## Ru(0001) (clean) vs. a-SiO2 (4.1 OH nm⁻²), initial uptake of RuO4 after the inhibitor butylphosphonic acid (100 Pa; a full layer wherever it stays), precursor at 10 Pa
transition-state theory on r2SCAN+rVV10 (no better than guessing on published processes) results
remark: this method missed its lab check on sticking probabilities; first steps on ideal surfaces, not a film's selectivity; one patch of a glass that a learned potential made; the slab has a lower form; this approach missed its lab check on selectivity; uptake on Ru(0001) may be too low
log10 of the uptake rate on Ru(0001) over that on SiO2 (250 °C): 2.0